[PBE] Pb2ZrHfO6 (space group Cm, no. 8), keeping the Pb2ZrTiO6 lattice: mean distance to the nearest neighbour = 2.092 Å, mean distance from the Hf site to its 4 nearest neighbours = 2.017 Å
[PBEsol] NiAs-type manganese antimonide, AFM stacking of FM (10-10) layers: density of states within about 0.4 eV of the Fermi level = 0.748 states/eV per atom, largest spin moment on one atom = 3.076 μB; vs expt.: MnSb (NiAs type, P63/mmc): ordered moment 3.3 μB (powder, for Mn, 293 K, magnetic form factor extrapolated to zero scattering vector, neutron diffraction)
[HSE06@PBE] SiTeO4 (space group Cmmm): calculated smallest direct gap = 1.884 eV
[PBEsol] HfZrN2 (space group P-6m2, no. 187): density of states within about 0.2 eV of the Fermi level = 0.258 states/eV per atom, mean Fermi velocity = 4.799 10⁵ m/s
[HSE06@PBE] WMo3S3Te5 (space group Pm, no. 6), under biaxial strain of -1.6% in the (001) plane: calculated band gap = 1.22 eV
[LDA] manganese telluride (space group Fm-3m, no. 225), ferromagnetic order: magnetic moment = 2.18 μB per atom
[PBE+D3(BJ)] orthorhombic arsenic: longest distance from As to its first shell of neighbours = 2.512 Å
[PBEsol] IrWO5 (space group Amm2, no. 38), -1% [010] uniaxial strain: density of states within about 0.2 eV of the Fermi level = 0.236 states/eV per atom, energy relative to the unstrained cell = 1.645 meV/atom, uniaxial stress, positive in tension = -4.153 GPa